compound, space group, case, method, remark, result
boron nitride (BN), "F-43m, No. 216", "substitutional Mn impurity at the B site (Mn_B), charge 0, spin 2, about D2d symmetry, nucleus: B with 4 N at 1.54 to 1.58 Å, 2.6 Å from the atom with the most spin, mean of 8 alike", r²SCAN on HSE06 geometries, the ground state is unsure; in a test radical the isotropic part was over 25% off the all-electron value, isotropic ¹¹B hyperfine coupling constant 3.90 MHz; b(¹¹B) (A∥ = a + 2b) 1.34 MHz
gas-phase ligand exchange Ir(hfac)(CO)2 + BH3 → IrH(CO)2 + BH2OC(CF3)(CHC(CF3)(O)), -, hfac: hexafluoroacetylacetonate, ωB97X-D3(BJ), -, "molar entropy of the transition structure for elementary step 2 of 2 on the singlet PES relative to the separated reactants (298 K, 1 bar) -150.9 J/(mol K); zero-point energy contribution to the transition-state enthalpy relative to the separated reactants (singlet pathway, step 2 of 2) 10.0 kJ/mol"
F in-diffusion at the N-terminated ε-TaN(10-11) surface, -, "1.2 F atoms/nm², from its most stable site up to 2.15 Å deep to that 2.15 to 4.3 Å deep", r²SCAN+rVV10 on rescaled rev-vdW-DF2 geometries, "not checked against measurements; metastable, as a structure with a displaced host atom lies lower; the saddle leads to a state with a displaced host atom; not the effective barrier, as the route passes a lower minimum that would trap the atom", "energy of the saddle point relative to the starting site, without zero-point energy 2.56 eV"
monoclinic ZrO2, P21/c, "Ge on Zr's site next to Ge on Zr's site, charge 0, atom: Ge with 6 O at 1.87 to 2.28 Å, part of the defect", PBEsol ΔSCF on r²SCAN geometries, such values missed their lab check, Ge 2p BE shift referenced to the germanium-on-zirconium defect with charge 0 -0.09 eV
"AlSb:S (F-43m, [S] = 1.1×10²¹ cm⁻³, 6.25% of the Sb sublattice)", -, "periodic array of neutral dopants, at the undoped r2SCAN+rVV10 lattice, no spin-orbit coupling", TASK on r²SCAN geometries, "the same calculation in HSE06 missed its lab check; dopant states pin the Fermi level, so the carrier count is an estimate", "electron optical mass (pristine host, rigid-band model, same carrier concentration) 0.423 mₑ; rigid-band unscreened plasma energy of the pristine host at equal electron density 1.76 eV"
Cl on O's site in amorphous In-Ga-Zn oxide (In:Ga:Zn = 3:2:1), -, "at an O site originally bonded to Ga at 1.88 Å, Ga at 1.89 Å, In at 2.25 Å, In at 2.29 Å", r2SCAN, a learned potential made the glass; not checked against measurements; one site in one model; includes a lasting rearrangement of the glass, "Fermi level, counted upwards from the conduction band minimum, at which the ion takes two electrons and parts into a neutral O vacancy and a distant ion (charge +1) 0.82 eV"
isolated Mn atom adsorbed on 1L-WS2 at +3% biaxial strain, -, -, transition-state theory on PBEsol with r²SCAN+rVV10's prefactor, the same calculation in r2SCAN+rVV10 missed its lab check on barriers; a closer site of lower spin may have been missed; functionals disagree on its spin, site-to-site jump frequency per path along the easiest direction at 25 °C 610000 s⁻¹; site-to-site jump frequency per path along the easiest direction at 100 °C 1.3e+07 s⁻¹; site-to-site jump frequency per path along the easiest direction at 250 °C 4.6e+08 s⁻¹; site-to-site jump frequency per path along the easiest direction at 400 °C 3.2e+09 s⁻¹
Na on Ru's site in amorphous Ru80P20, -, mean over sites, r2SCAN, not checked against measurements; a learned potential made the glass, substitution energy relative to bulk Na and bulk Ru 1.50 eV
a shorted capacitor of wurtzite Zn0.67Mg0.33O (0001) between N-ended WN(0001) electrodes, -, "8 cation planes thick, ordered alloy with zigzag chains of the rarer cation, NiAs-type WN strained to fit the film, abrupt single-domain model", r²SCAN+rVV10, not checked against measurements, algebraically smaller principal strain of the electrode made commensurate with the film (compression negative) -0.8 %; max. principal electrode strain for lattice matching to the film (tensile > 0) -0.8 %
clean Cu(111), -, "one impact of a neutral 50 eV Ar atom, incident along the normal, aimed at a point 0.1 Å from the highest Cu atom, on a line that passes 0.10 Å from Cu at the top and 1.36 Å from Cu 2.1 Å below the top, slab at 0 K", r2SCAN, "not checked against measurements; a longer run might end differently; one trajectory, not a mean; too near zero to tell its sign", "energy of the relaxed post-impact slab and all outgoing species at rest, relative to the initial slab plus the isolated projectile 0.09 eV"
"amorphous mixed oxide of indium, gallium and zinc in the atomic proportions 1:3:6", -, "O atom (neighbours Zn at 1.89 Å (which has 4 O), Zn at 1.91 Å (4 O), Ga at 2.15 Å (4 O), In at 2.44 Å (4 O); 3.12 Å from the defect) at an O vacancy holding one H (charge -1; as H on metal; the missing O was bonded to 1 In, 1 Ga and 2 Zn; nearest metals Zn at 1.9 Å, Zn at 2.0 Å, Ga at 2.0 Å, In at 2.2 Å and Zn at 2.8 Å)", r2SCAN, "not checked against measurements; a learned potential made the glass; it may ionize in a larger cell; metals trap two of the electrons, and in HSE06 such forms are almost never as stable as charge +1; without the cell's charged background, about 0.2 eV higher per unit of positive charge; with the core hole its sign may differ", initial-state O 1s binding energy relative to the average for oxygen in the defect-free film -0.87 eV; initial-state O 1s core-level binding energy shift relative to the same atom in the defect-free structure -0.53 eV
"Ge(111):H, one H on each top Ge atom, after substituting Cl for 2.4 H per nm²", -, "reaction H(surface) + HCl(g) → Cl(surface) + H2(g), 1.25 nm² cell", r²SCAN+rVV10, this method missed its lab check on metals, average ΔE of reaction over the coverage range from zero to the present coverage -0.73 eV; mean ΔE_rxn from 0.8 nm⁻² up to this coverage -0.72 eV
"charge-compensated Ba-doped Hf0.75Zr0.25O2, space group Pbcn (No. 60), 3.12% cation-site doping, 1.56% of O sites vacant", -, "stress-free, one quasi-random Hf23Zr8BaO63 cell", r2SCAN, not checked against measurements, smallest pseudocubic lattice constant 4.949 Å; intermediate pseudo-cubic cell parameter 5.239 Å; longest pseudocubic lattice parameter 5.725 Å
(CH3)2NNH2* on PhEt-covered Mo(110) (1.7 PhEt nm⁻²), -, "1.75 nm² cell, PhEt: ethylbenzene", optB88-vdW//rev-vdW-DF2, the same calculation in rev-vdW-DF2 missed its lab check on clean surfaces; the search may have missed a lower arrangement of the layer; the clean surface's cell may differ in width, change in adsorption energy relative to the clean surface (positive = weaker binding) 0.42 eV
rutile GeO2, P42/mnm, "Cd on Ge's site, net spin 1 μB at charge -1 and 0 μB at charge -2", HISS, -, "generalized coordinate change ΔQ, charge states -1/-2 1.01 amu^½ Å; largest atomic displacement between the -1 and -2 charge states 0.07 Å"
amorphous HfO2 between TiN(001) electrodes, -, N atom (bonded to 6 Ti at 2.08 to 2.11 Å; 3.0 Å from the defect's centre; 2.1 Å into the electrode from the electrode's other outer plane) at O on N's site (4.2 Å into the electrode from the electrode's outer plane) in a stack, r²SCAN ΔSCF, "atoms' shifts narrowly missed their lab check; one small model of the interface; the stack has a lower, rebuilt form", N 1s core-level shift relative to the same atom in the defect-free structure 0.08 eV
HfSiO4/Si(001) interface with a nearby oxygen vacancy, -, "7.4 Å into the amorphous HfSiO4 from interface 2, the lower (001) face of Si against HfSiO4, at a site bonded to 1 Hf + 1 Si", HSE06, one site in one model, "total spin magnetisation in charge state +1 1 μB; shortest Si–Hf separation across the vacancy, charge state +1 4.54 Å; maximum Hirshfeld spin moment on a single atom (Si), charge state +1 0.66 μB"
dissociation of adsorbed CH2C into CHC* and H* on Al-terminated NiAl(100), -, -, rev-vdW-DF2, this method missed its lab check, Ea from the adsorbed reactant 0.90 eV
α-quartz silicon dioxide, "P3_221, No. 154", "Al–Zr defect pair (Al_Si–Zr_Si), charge 0, spin 1/2, about C1 symmetry, nucleus: O with 1 Si at 1.61 Å and 1 Al at 1.73 Å, 2.39 Å from the atom with the most spin", r²SCAN on HSE06 geometries, "HSE06, which gave the structure, may spread the hole too far", oxygen-17 quadrupole coupling constant (QCC) 3.62 MHz; net unpaired spin inside the atomic Voronoi polyhedron 0.265 electrons
3C-carborundum, "F-43m, No. 216", "interstitial H atom (H_i), net spin 1 μB at charge 0 and 0 μB at charge -1, in a metastable form at charge 0", HSE06, "one charge is never the lowest (negative U); such barriers missed their lab check, and real ones can be far lower", "classical electron-capture energy barrier from the crossing of the configuration-coordinate curves, initial charge 0 0.32 eV; Marcus electron-capture barrier, q = 0 0.23 eV; classical hole capture barrier at charge -1 from the configuration coordinate diagram 0.14 eV; Marcus hole-capture barrier, q = -1 0.14 eV"
wurtzite aluminium nitride, -, "Ge–H defect pair (Ge_Al–H_i), charge -1, spin 1/2, about Cs symmetry, nucleus: H with 1 Ge at 1.66 Å and 2 Al at 1.85 Å, part of the defect, 1.66 Å from the atom with the most spin", HSE06, this charge is never the stable one, isotropic ¹H HFCC a_iso 1.91 MHz; axial component b of the ¹H hyperfine tensor (with A∥ = a + 2b) 2.55 MHz; net unpaired spin inside the atomic Voronoi polyhedron 0.006 electrons; s-projected spin magnetization within the atom's PAW sphere 0.001 electrons
amorphous SiO2 on amorphous InGaZnO4, -, O atom (bonded to 2 Ga at 1.82 to 1.88 Å and 1 Zn at 1.94 Å; 2.8 Å from the defect's centre; 5.6 Å into the amorphous InGaZnO4 from the interface) at an O vacancy with added F (charge +1; 6.4 Å into the amorphous InGaZnO4 from the interface) in a stack, PBEsol ΔSCF on HSE06 geometries, atoms' shifts narrowly missed their lab check; one small model of the interface, "O 1s core-level shift relative to the same atom in the defect-free structure 0.74 eV; contribution of initial-state effects to the oxygen 1s XPS shift compared with the same atom without the defect 0.64 eV; screening part of the defect-induced O 1s core-level shift (same atom, with vs. without the defect) 0.10 eV"
beta-trisilicon tetranitride, -, "C–vacancy defect pair (C_Si–V_N), on the N site with 3 Si neighbours at a mean 1.74 Å, net spin 1 μB at charge -2 and 0 μB at charge -3, in a metastable form at charge -3", r2SCAN, the same atoms are lower as another defect; such values missed their lab check, "reorganisation energy λ for q = -2, starting at the q = -3 equilibrium geometry 0.86 eV; electron–phonon coupling strength (Huang–Rhys factor) in charge state -2, from the geometry of charge state -3 15; ħω_eff, charge state q = -2, along the -2/-3 configuration coordinate 48 meV; reorganisation energy λ for q = -3, starting at the q = -2 equilibrium geometry 0.64 eV; electron–phonon coupling strength (Huang–Rhys factor) in charge state -3, from the geometry of charge state -2 12; ħω_eff, charge state q = -3, along the -2/-3 configuration coordinate 42 meV"
"α-Al2O3(0001) (hydroxylated, bridging OH: 15.3 nm⁻²)", -, "band of the O-H stretch of OH bonded to two Al (the lower in wavenumber of 2 such; one mode per cell) at the reacting site before the step Ru(chd)(CO)3 → Ru(chd)(CO)2* + CO (chd = 1,3-cyclohexadiene), 1.4 nm² cell", PBEsol, "not checked against measurements; rough, from few k-points", IR intensity per cell summed over both in-plane directions 27 km/mol
a-In-Ga-O (cation ratio In:Ga = 1:1), -, "Ga atom (bonded to 4 O; 2.99 Å from the defect) at interstitial H (charge -1; as H on metal; nearest metals In at 1.8 Å, In at 2.2 Å, In at 2.5 Å, Ga at 3.0 Å and Ga at 3.2 Å)", LAK on r²SCAN geometries, such values missed their lab check; a learned potential made the glass; usually not the lowest form at this charge, ⁷¹Ga C_Q -10.7 MHz
molybdenum monophosphide (MoP), "P-6m2, No. 187", "substitutional Mg impurity at the Mo site (Mg_Mo), rich limits set by the pure elements or spontaneous vacancies, ignoring other compounds", r2SCAN, not checked against measurements, "solution energy of Mg under Mo-rich conditions, relative to bulk Mg 1.54 eV; solution energy of Mg under P-rich conditions, relative to bulk Mg 0.12 eV"
"H-dosed single-layer MoS2, 1.4 H per nm²", -, "recoil ejection of SH from the surface, kick along the outward normal to the group SH as a whole, which has 3 S-Mo bonds to the surface and whose S lies 1.06 Å below the highest atom, 1.40 nm² cell at 0 K, one trajectory after a recoil of 3.371 eV", r²SCAN molecular dynamics, -, "Δz(SH, t = 13.64 fs) 0.570 Å; Δz(SH, t = 26.84 fs) 1.02 Å; Δz(SH, t = 46.64 fs) 1.54 Å; Δz(SH, t = 71.46 fs) 2.02 Å; Δz(SH, t = 106.66 fs) 2.52 Å"
solid CuGa2(C5H10O2)2(tBu)4 (C5H10O2 has SMILES CC(C)(C[O-])C[O-]), -, "molecular crystal, space group P-1, 3 formula units per primitive cell, an ordered model of a disordered crystal", r²SCAN-D4//rev-vdW-DF2, the same calculation in rev-vdW-DF2 missed its lab check on differences between like compounds, sublimation energy excluding zero-point and thermal contributions 130.6 kJ/mol; approximate solid-to-gas enthalpy change at 298 K (static energy change − 2RT) 125.7 kJ/mol; van der Waals (D4) contribution to the static-lattice sublimation energy 98.9 kJ/mol
amorphous SrTiO3, -, "reaction Ti-O + H2 → Ti-H + H-O of one molecule with one Ti-O bond, at one 1.74 Å bond picked as typical, with the attacked Ti bonded to 5 O, and the leaving O to 1 Ti and 3 Sr at angles of 111°, 127° and 142° to the bond", transition-state theory on r²SCAN+rVV10, not checked against measurements; a learned potential made the glass; other bonds change too; may be several orders of magnitude too high; the search is unsure in glasses with a metal; reducing the cations instead may be far more favourable; the attacked bond doesn't fully break; no tunnelling or back reaction, "log₁₀ of the pseudo-first-order rate constant per bond in s⁻¹, in equilibrium with gas at 1 bar and 25 °C -21.0"
clean Ir(111), -, "ordered monolayer of the alcohol C10H5F17O (R-OH → RO* + ½ H2, R = 1H,1H,2H,2H-perfluorodecyl), 2.62 molecules per nm², 1 per cell", rev-vdW-DF2, not checked against measurements; a thicker slab probably binds a little more strongly, "energy change per molecule on reaction of the gas with the uncoated surface (negative if energy is released) -0.57 eV; ΔE_rxn per unit area (vs uncoated surface + gas, negative if exothermic) -1.5 eV/nm²"
an adlayer of P(CH3)3 on Al/Cu-terminated θ-CuAl2(101), -, 1.41 nm² cell, RPBE//rev-vdW-DF2, not checked against measurements, average adsorption energy per adsorbate at a coverage of 0.7 nm⁻² (negative if bound) -0.37 eV; average adsorption energy per adsorbate at a coverage of 1.4 nm⁻² (negative if bound) -0.30 eV; average adsorption energy per adsorbate at a coverage of 2.1 nm⁻² (negative if bound) -0.15 eV; average adsorption energy per adsorbate at a coverage of 2.8 nm⁻² (negative if bound) 0.03 eV
amorphous form of InGaZnO4, -, "In atom (bonded to 6 O; 3.92 Å from the defect) at an O vacancy (charge +2; the missing O was bonded to 2 Ga and 1 Zn; nearest metals Zn at 2.1 Å, Ga at 2.4 Å, Zn at 2.9 Å, Ga at 2.9 Å and In at 3.1 Å)", LAK on r²SCAN geometries, "such values missed their lab check, which had only other elements; a learned potential made the glass", ¹¹⁵In NMR quadrupolar coupling parameter C_Q 168 MHz